First-principles data

| Compound | System | Theory | Result |
|---|---|---|---|
| Si(111) covered by 1 ML H (one per top Si atom) | etch step (*Si)SiH3 + HCl(g) → *SiH + SiH3Cl(g) (HCl breaking the last Si-Si back bond), in-plane supercell area: 1.15 nm2 | r2SCAN+rVV10 | ZPVE correction to the activation barrier from the adsorbed state -0.02 eV; ZPE correction to the transition-state energy (vs. separated reactants) 0.01 eV; change in zero-point energy on adsorption, before reaction 0.03 eV; zero-point correction to ΔEr, non-interacting reactants to non-interacting products 0.06 eV |
| α-quartz SiO2(0001) with 9.7 Q2 silanols (OH groups) per nm² | etch step (*O)2SiF(OH) + H2O(g) → (*O)SiF(OH)2 + *OH (H2O breaking the Si-O back bond), in-plane supercell area: 1.44 nm2 | r2SCAN+rVV10 | ZPVE correction to the activation barrier from the adsorbed state -0.09 eV; ZPE correction to the transition-state energy (vs. separated reactants) 0.01 eV; change in zero-point energy on adsorption, before reaction 0.09 eV; ZPE(product) − ZPE(separated reactants) 0.09 eV |
| otherwise H-terminated Si(001)-(2×1) | reaction SiHCl3(g) → SiCl3* + H* (dissociative adsorption; SiCl3 goes to the Si atom and H to the Ge atom) at the two atoms of one dimer (bare Si and bare Ge), 2.36 nm² simulation cell | r2SCAN+rVV10 | difference in zero-point energy between the transition state and the adsorbed state -0.03 eV; ZPE correction to the transition state energy, referenced to the separated reactants -0.02 eV; zero-point vibrational contribution to ΔE_ads in the pre-reaction state 0.01 eV; ZPE contribution to the overall reaction energy, from the separated reactants to the product 0.01 eV |